Calculated properties

Within DFT-r2SCAN, the point defect Sᵢ[0] in Pt₄S₂Se₃Te₃ (P1) (calculated in a cell of 24 atoms) is found to have a density of states within about 0.4 eV of the Fermi level of 0.262 states/eV per atom. Within BEEF-vdW, Hf2Fe2Ir4CoNi3Ga4 (Fmm2) is found to have a density of states within about 0.4 eV of the Fermi level of 0.569 states/eV per atom, a spin polarisation near the Fermi level of -37.60 % and a largest spin moment on one atom of 2.564 μB. CoCu₄Al₅(100) surface (C2/m) (20.0 Å slab) was studied in r2SCAN+rVV10, where its computed band gap equals 0.00 eV. AuCoS₂ (P6₃/mmc) was studied in r2SCAN+rVV10, where its electron effective mass equals 0.54 m_e. Rh substituting for Pt (4-fold site) in La2CoPt3Ge4 (C222) (1 in 9) was studied in DFT-r2SCAN, where its density of states within about 0.4 eV of the Fermi level equals 0.487 states/eV per atom, its spin polarisation near the Fermi level equals -0.86 %, its net spin moment of the cell equals 3.88 μB and its largest spin moment on one atom equals 1.445 μB. Within HISS, CaZrO₃(010) surface (Cmcm) (5.2 Å slab) is found to have an ionization potential of 4.49 eV. Within PET-OMAD-S (machine-learned potential), a neutral C interstitial in WPd4 (R-3m) (35-atom cell, from the pure elements) is found to have a formation energy of 1.12 eV. The point defect V_Mg[0] in MgScPdNi (F-43m) (calculated in a cell of 32 atoms) was studied in r2SCAN+rVV10, where its density of states within about 0.4 eV of the Fermi level equals 0.588 states/eV per atom. The point defect Fe_V (site 3 of 3) in Ta₄V₃Rh (P4/mmm) (site fraction 1/12) was studied in mBEEF (remark: doubtful: it includes the strain energy of another functional's geometry), where its substitution energy equals -0.14 eV. Cd substituting for Si in Mn5Si3-type Zr5Si3 (P63/mcm) (1 in 12) was studied in DFT-PBEsol, where its density of states within about 0.4 eV of the Fermi level equals 0.566 states/eV per atom. The point defect Bi_In[0] (site 1 of 3) in In₄Bi₃ (R-3) (supercell size: 28 atoms, chemical potential limit: In-rich) was studied in DFT (LDA) (remark: doubtful: it includes the strain energy of another functional's geometry), where its formation energy equals 0.07 eV. Within MVS, Dy substituting for Lu in scheelite-type LuVO4 (I41/a) (25% Dy) (remark: doubtful) is found to have a computed gap between filled and empty levels of 0.492 eV.